First-principles data

## m-zirconia(001) slab, outermost layer O, subsurface O and Zr
DFT-r2SCAN results
surface energy γ: 1.6 J/m²
measured: ZrO2 (monoclinic, P21/c): mean surface energy = 2.9 J/m² (surface enthalpy, hydrated surface, averaged over facets, calorimetry on nanoparticles)